Simulation summary

tetragonal ordered Ga<sub>0.5</sub>Al<sub>0.5</sub>N [I-42d, tetragonal] by r2SCAN meta-GGA -> computed smallest valence-to-conduction band gap at the same k-point 3.428 eV
orthorhombic NbVN<sub>2</sub> [Pmm2, orthorhombic], 2 + 2 superlattice by r2SCAN meta-GGA -> cell volume per atom 10 A^3/atom